Simulation summary

When B on Si's site next to C on N's site in β-Si3N4 [P63/m] (charge -1, spin 1/2, on the N site with 3 Si at a mean 1.73 Å, about Cs symmetry, nucleus: N with 3 Si at 1.73 to 1.75 Å, 2.95 Å from the atom with the most spin, mean of 2 alike) is calculated with HSE, the ¹⁴N HFC principal value Aii (lowest in magnitude) is 2.29 MHz, the ¹⁴N A-tensor eigenvalue of intermediate magnitude is 2.34 MHz, the A(¹⁴N) principal value (largest in magnitude) is 4.54 MHz and the core polarisation term of the ¹⁴N isotropic HFCC is -0.51 MHz.